With r²SCAN+SOC, we obtain for Ca5Au4Ge [P4/mmm, #123] (remark: doubtful: it includes the strain energy of another functional's geometry) a formation energy per atom of -0.8 eV atom⁻¹.

With rev-vdW-DF2, we obtain for the point defect V(S)^× (site 1 of 2) in Hf3S4Se2 [P31m, #157] (27-atom cell, from the pure elements) (remark: doubtful: it includes the strain energy of another functional's geometry) a formation energy of 4.3 eV.